Calculated properties

The Ta_Hf–N_i complex in baddeleyite-type HfO2 (charge -3, spin 1/2, about C1 symmetry, nucleus: Hf with 7 O at 2.04 to 2.65 Å and 1 N at 2.14 Å, 3.02 Å from the atom with the most spin) was studied in DFT-HSE06, where its integrated spin magnetization in the atom's Voronoi volume equals 0.037 electrons and its d-orbital spin population in the atom's PAW sphere equals 0.032 electrons.